Calculated properties

r2SCAN+U run on double perovskite Ba2NiMoO6 (remark: with a line 89% as strong at 554 cm⁻¹) finished: position of the strongest IR band = 351 cm-1
r2SCAN+U run on tetragonal ZnMn3O4 (No. 121) finished: position of the strongest IR band = 389 cm-1, IR intensity of the strongest mode = 2737 km/mol per formula unit, volume-normalised total infrared band strength = 39.54 km/mol per Å³, strongest IR peak intensity normalized to the sum of all IR intensities = 67 %, highest zone-centre vibrational wavenumber excluding the longitudinal-optical (LO) shift = 520 cm-1
DFT (r2SCAN) run on orthorhombic PbV4O12 (No. 60) finished: position of the strongest IR band = 783 cm-1, IR intensity of the strongest mode = 5752 km/mol per formula unit, volume-normalised total infrared band strength = 86.10 km/mol per Å³, strongest IR peak intensity normalized to the sum of all IR intensities = 25 %, highest zone-centre vibrational wavenumber excluding the longitudinal-optical (LO) shift = 1017 cm-1
r2SCAN+U run on CuMg2O3 (Immm) (remark: with a line 99% as strong at 355 cm⁻¹) finished: position of the strongest IR band = 450 cm-1
PBEsol+U run on Ba2CoB6O12 (R-3) (remark: with a line 99% as strong at 1224 cm⁻¹) finished: position of the strongest IR band = 1384 cm-1
r2SCAN+U run on monoclinic nickel pyrovanadate (Ni2V2O7) (No. 12) (remark: with a line 89% as strong at 774 cm⁻¹) finished: position of the strongest IR band = 743 cm-1
r2SCAN+rVV10 run on rhombohedral KNaRuOsO6 (No. 148) finished: position of the strongest IR band = 487 cm-1, IR intensity of the strongest mode = 7725 km/mol per formula unit, volume-normalised total infrared band strength = 84.31 km/mol per Å³, strongest IR peak intensity normalized to the sum of all IR intensities = 69 %, highest zone-centre vibrational wavenumber excluding the longitudinal-optical (LO) shift = 651 cm-1